Computed values

Cs₂YMg₃F₁₂ (R3̄m) was studied in r2SCAN, where its cell volume per atom equals 17 Å³/atom.
Within r2SCAN, Ca2VPt4Ge3 (P-4m2) is found to have a cell volume per atom of 18 Å³/atom.
Within r2SCAN+U, CrVO4-type FePO₄ is found to have a ratio of bulk to shear moduli (K/G) of 1.52, a longitudinal wave velocity of 7.35 km/s, a shear-wave speed cs of 4.35 km/s, a mean acoustic wave velocity of 4.82 km/s, a Debye temp. of 648 K and a minimum lattice thermal conductivity of 1.8 W/m-K.
La2PdAg2 (Amm2) was studied in r2SCAN (remark: metallic, and in good metals electrons carry most of the heat), where its ratio of bulk to shear moduli (K/G) equals 3.90, its longitudinal wave velocity equals 3.27 km/s, its shear-wave speed cs equals 1.43 km/s, its mean acoustic wave velocity equals 1.61 km/s, its Debye temp. equals 164 K and its minimum lattice thermal conductivity equals 0.40 W/m-K.